Calculated properties

According to r2SCAN, BaLuCu4 in P6/mmm has a magnetic moment of 0.00 μB/atom. According to r2SCAN, Hf2Tl2S in P-3m1 has a magnetic moment of 0.00 μB/atom. According to r2SCAN, RuSi51 in R3 has a magnetic moment of 0.00 μB/atom. At the PBE level, PbO2 in Fm-3m shows a magnetic moment of 0.00 μB/atom. At the r2SCAN level, SrYAsS in R3m shows a magnetic moment of 0.00 μB/atom. According to r2SCAN, rorisite (CaClF) has a magnetic moment of 0.00 μB/atom. According to r2SCAN+rVV10, Cs₂Ag₂IBr₃ in Amm2 has a magnetic moment of 0.00 μB/atom. According to r2SCAN, CuPt₇O₁₆ (copper platinum oxide) in P-1 has a magnetic moment of 0.12 μB/atom. At the r2SCAN level, CoAuO₂ (cobalt gold oxide) in R-3m shows a magnetic moment of 0.00 μB/atom. At the r2SCAN level, the Ce-Ni-Ga compound CeNiGa₂ in Cmcm shows a magnetic moment of 0.01 μB/atom. According to r2SCAN, W2MoReC4 in Pmm2 has a magnetic moment of 0.00 μB/atom. According to r2SCAN, Pr₂Rh₃Ge (praseodymium rhodium germanide) in R-3m (remark: 4f moments left out) has a magnetic moment of 0.00 μB/atom. At the r2SCAN level, the U-Au-Zn compound UAu₄Zn₂ in I4/mmm shows a magnetic moment of 0.00 μB/atom. At the r2SCAN+rVV10 level, CsAlS₂ (cesium aluminum sulfide) in C2/c shows a magnetic moment of 0.00 μB/atom. At the r2SCAN level, the Ho-Ag-Pb compound HoAgPb in P6₃mc (remark: 4f moments left out) shows a magnetic moment of 0.00 μB/atom. At the r2SCAN level, Tm₆ReO₁₂ (thulium rhenium oxide) in R-3 (remark: 4f moments left out; the magnetic order is undecided) shows a magnetic moment of 0.05 μB/atom. At the r2SCAN level, CsCl-type NaF shows a magnetic moment of 0.00 μB/atom. At the r2SCAN level, Y₂CdO₄ (yttrium cadmium oxide) in Fd-3m shows a magnetic moment of 0.00 μB/atom. At the r2SCAN level, Ba₄Sc₂Si₂O₁₁ in R-3m shows a magnetic moment of 0.00 μB/atom. According to PBE, the Sr-Al-Sn compound Sr₃Al₂Sn₂ in Immm has a magnetic moment of 0.00 μB/atom. According to r2SCAN, Y2MgGe2 in P4/mbm has a magnetic moment of 0.00 μB/atom. At the r2SCAN level, RbCuH₂ (rubidium copper hydride) in P4/mmm shows a magnetic moment of 0.00 μB/atom. At the r2SCAN level, Ba₃AlP₃ (barium aluminum phosphide) in Cmce shows a magnetic moment of 0.00 μB/atom. According to HSE06+D3, Si₃As₂I₃ in P-3 has a magnetic moment of 0.00 μB/atom.